With TASK, we obtain for a silicon vacancy (V_Si) near the interface of SiO2 with (001)-oriented Si0.5Ge0.5 coherently strained to silicon (7.9 Å into the Si0.5Ge0.5 from interface 1, at a site bonded to 2 Ge + 2 Si) (remark: one site in one model; shallow levels aren't counted) a lowest-energy charge state with the Fermi level at the Si0.5Ge0.5 valence band edge of 0.00 e and a thermodynamically stable charge state at E_F = E_CBM in Si0.5Ge0.5 of -2 e.